Simulation summary

TaPd [P4/nmm]
functional: r2SCAN
reflectivity for light of wavelength 450 nm: 55 %
reflectivity for light of wavelength 550 nm: 55 %
reflectivity for light of wavelength 633 nm: 53 %
reflectivity for light of wavelength 650 nm: 53 %